Formula & Symmetry & Theory & Result \\
\hline
Ba8RhPd3 & C222 & DFT-r2SCAN & density of states at the Fermi level 0.59 per eV per atom \\
Y2ScZnO & P4/mmm & DFT-r2SCAN & elastic stiffness C11 185 GPa; elastic stiffness C12 31.9 GPa; elastic stiffness C13 53.9 GPa; elastic stiffness C33 173 GPa; elastic stiffness C44 68.3 GPa; elastic stiffness C66 53.0 GPa \\